Simulation summary

Compound  Symmetry  System  expt.  Theory  Remark  Result
silver zinc bromide (Ag2ZnBr4)  P-42m  -  -  HSE06  -  volume 32.0 Å³/atom
titanium nickel silicide (Ti3Ni4Si4)  Immm  -  -  BEEF-vdW  doubtful: it includes the strain energy of another functional's geometry  energy of formation -0.74 eV/atom
ordered Hf0.5Zr0.25Ti0.25Se2  C2/m  two-dimensional (2D) nanosheet, 1 layer  -  rev-vdW-DF2  -  ionization energy 5.64 eV
AsCu2SSe2  Cmc2_1  -  -  PET-OMat-S (machine-learned potential)  without LO-TO splitting  top optical phonon 331 cm-1
AgCu5  Cmmm  -  -  LDA  -  density of states within about 0.2 eV of the Fermi level 0.286 states/eV per atom
TiS3  P21/m  Ir substituting for S (site 2 of 3), 1 in 24  undoped TiS3 (P21/m): band gap 1.3 eV  r2SCAN+D3(BJ)  -  theoretical widest gap near the Fermi level 0.274 eV; theoretical gap between filled and empty levels 0.113 eV
Ca2Zn6Si3  P31m  neutral Zn vacancy (4-fold site), 33-atom cell, from the pure elements  -  SevenNet-0 (machine-learned potential)  -  defect formation energy 0.74 eV
GePd3RuSi3  Pm  -  -  LDA  doubtful: it includes the strain energy of another functional's geometry  energy of formation -0.58 eV/atom